Computed values

Calculations on orthorhombic Al6 Ir5 Mn1 (space group Cmmm) with r2SCAN yield a mean net atomic charge of Mn from Bader analysis of -0.61 e, a mean net atomic charge of Ir from Bader analysis of -2.56 e and a mean net atomic charge of Al from Bader analysis of 2.23 e.

With r2SCAN, we obtain for monoclinic Ga5 Ti6 V1 (space group P2/m) a mean net atomic charge of Ti from Bader analysis of 0.94 e, a mean net atomic charge of V from Bader analysis of -0.10 e and a mean net atomic charge of Ga from Bader analysis of -1.10 e.

Calculations on BaTc2O8 (space group C2/m) with r2SCAN yield a mean net atomic charge of Ba from Bader analysis of 1.75 e, a mean net atomic charge of Tc from Bader analysis of 2.61 e and a mean net atomic charge of O from Bader analysis of -0.87 e.

With r²SCAN+rVV10, we obtain for triclinic Ag2 Se1 Te2 (space group P-1) a mean net atomic charge of Ag from Bader analysis of 0.16 e, a mean net atomic charge of Te from Bader analysis of 0.00 e and a mean net atomic charge of Se from Bader analysis of -0.33 e.

Calculations on monoclinic Al2 La3 Sn4 (space group C2/m) with r2SCAN yield a mean net atomic charge of La from Bader analysis of 1.35 e, a mean net atomic charge of Al from Bader analysis of 0.45 e and a mean net atomic charge of Sn from Bader analysis of -1.24 e.

With r2SCAN, we obtain for cubic Ag1 Pt6 Sb1 (space group Fm-3m) a mean net atomic charge of Pt from Bader analysis of -0.25 e, a mean net atomic charge of Ag from Bader analysis of 0.33 e and a mean net atomic charge of Sb from Bader analysis of 1.14 e.

Calculations on tetragonal Fr1 Ni1 P1 S4 (space group I4/mcm) with r²SCAN+rVV10 yield a mean net atomic charge of Fr from Bader analysis of 0.86 e, a mean net atomic charge of Ni from Bader analysis of 0.59 e, a mean net atomic charge of P from Bader analysis of 1.56 e and a mean net atomic charge of S from Bader analysis of -0.75 e.

Calculations on orthorhombic Au1 Hf2 Pd2 (space group Cmcm) with r2SCAN yield a mean net atomic charge of Hf from Bader analysis of 1.78 e, a mean net atomic charge of Pd from Bader analysis of -1.00 e and a mean net atomic charge of Au from Bader analysis of -1.55 e.

With r2SCAN, we obtain for Ca3Pu2ZrN6 (space group C2/m) a mean net atomic charge of Ca from Bader analysis of 1.45 e, a mean net atomic charge of Pu from Bader analysis of 1.99 e, a mean net atomic charge of Zr from Bader analysis of 2.28 e and a mean net atomic charge of N from Bader analysis of -1.77 e.

With r2SCAN, we obtain for rhombohedral N3 P1 Pu3 (space group R-3) a mean net atomic charge of Pu from Bader analysis of 1.92 e, a mean net atomic charge of P from Bader analysis of -1.35 e and a mean net atomic charge of N from Bader analysis of -1.47 e.

Calculations on hexagonal Cu1 Mg3 Pd1 Y3 Zn1 (space group P-6) with r2SCAN yield a mean net atomic charge of Y from Bader analysis of 1.52 e, a mean net atomic charge of Mg from Bader analysis of 1.25 e, a mean net atomic charge of Pd from Bader analysis of -2.84 e, a mean net atomic charge of Cu from Bader analysis of -3.07 e and a mean net atomic charge of Zn from Bader analysis of -2.39 e.

Calculations on tetragonal Al8 Cr4 Dy1 (space group I4/mmm) with r2SCAN yield a mean net atomic charge of Dy from Bader analysis of 1.48 e, a mean net atomic charge of Cr from Bader analysis of -0.52 e and a mean net atomic charge of Al from Bader analysis of 0.08 e.

Calculations on orthorhombic Al2 Cu3 La1 (space group Cmmm) with r2SCAN yield a mean net atomic charge of La from Bader analysis of 1.40 e, a mean net atomic charge of Cu from Bader analysis of -0.88 e and a mean net atomic charge of Al from Bader analysis of 0.62 e.

With r2SCAN, we obtain for Ni2AuIn (space group Fm-3m) a mean net atomic charge of Ni from Bader analysis of 0.02 e, a mean net atomic charge of Au from Bader analysis of -0.66 e and a mean net atomic charge of In from Bader analysis of 0.62 e.

Calculations on tetragonal Ni1 Pd1 Sc2 (space group P4/mmm) with r2SCAN yield a mean net atomic charge of Sc from Bader analysis of 1.54 e, a mean net atomic charge of Ni from Bader analysis of -1.40 e and a mean net atomic charge of Pd from Bader analysis of -1.69 e.

Calculations on triclinic Cu1 P10 (space group P-1) with r²SCAN+rVV10 yield a mean net atomic charge of Cu from Bader analysis of 0.29 e and a mean net atomic charge of P from Bader analysis of -0.03 e.

With r2SCAN, we obtain for EuPtGe3 (space group I4mm) a mean net atomic charge of Eu from Bader analysis of 1.40 e, a mean net atomic charge of Pt from Bader analysis of -1.21 e and a mean net atomic charge of Ge from Bader analysis of -0.06 e.

With r²SCAN+rVV10, we obtain for monoclinic Cs2 Hf1 Sc2 Te6 (space group C2/m) a mean net atomic charge of Cs from Bader analysis of 0.78 e, a mean net atomic charge of Sc from Bader analysis of 1.70 e, a mean net atomic charge of Hf from Bader analysis of 1.90 e and a mean net atomic charge of Te from Bader analysis of -1.14 e.

With r2SCAN, we obtain for tetragonal Ca1 H8 Hf1 Na2 (space group I-4) a mean net atomic charge of Na from Bader analysis of 0.85 e, a mean net atomic charge of Ca from Bader analysis of 1.52 e, a mean net atomic charge of Hf from Bader analysis of 2.13 e and a mean net atomic charge of H from Bader analysis of -0.67 e.

With r2SCAN, we obtain for monoclinic Ag3 F6 I2 Nb1 (space group C2/m) a mean net atomic charge of Ag from Bader analysis of 0.50 e, a mean net atomic charge of Nb from Bader analysis of 3.15 e, a mean net atomic charge of I from Bader analysis of -0.24 e and a mean net atomic charge of F from Bader analysis of -0.69 e.

With r²SCAN+U+rVV10, we obtain for triclinic CoSeO4·5H2O (space group P-1) a mean net atomic charge of Co from Bader analysis of 1.51 e, a mean net atomic charge of H from Bader analysis of 0.64 e, a mean net atomic charge of Se from Bader analysis of 2.97 e and a mean net atomic charge of O from Bader analysis of -1.21 e.

With r2SCAN, we obtain for TiV2Mo6 (space group C2/m) a mean net atomic charge of Ti from Bader analysis of 1.14 e, a mean net atomic charge of V from Bader analysis of 0.59 e and a mean net atomic charge of Mo from Bader analysis of -0.39 e.

With r²SCAN+rVV10, we obtain for CsBeUS4 (space group P21/m) a mean net atomic charge of Cs from Bader analysis of 0.83 e, a mean net atomic charge of Be from Bader analysis of 1.66 e, a mean net atomic charge of U from Bader analysis of 2.20 e and a mean net atomic charge of S from Bader analysis of -1.17 e.

With r²SCAN+rVV10, we obtain for rhombohedral Pb2 S6 Sr1 U1 (space group R3) a mean net atomic charge of Sr from Bader analysis of 1.55 e, a mean net atomic charge of Pb from Bader analysis of 1.12 e, a mean net atomic charge of U from Bader analysis of 2.20 e and a mean net atomic charge of S from Bader analysis of -1.00 e.